Simulation summary

compound, symmetry, method, V/N [A^3/atom]
cubic Sc2Ni2O7, Fd-3m, r2SCAN meta-GGA, 9.6
tetragonal Ti2Ge, P4/nmm, r2SCAN meta-GGA, 16.4
ScGeS3, R-3, r2SCAN meta-GGA, 22.7
rhombohedral InAsSe3, R3m, r2SCAN+rVV10, 24.2